DFT results

When NiCoSi (nickel cobalt silicide) [Pnma] is calculated with WC, the density of states within about 0.4 eV of the Fermi level is 0.703 states/eV per atom. When CsRbCu2S4 [Amm2] (1 + 1 superlattice) is calculated with r2SCAN meta-GGA, the formation energy is -0.70 eV per atom.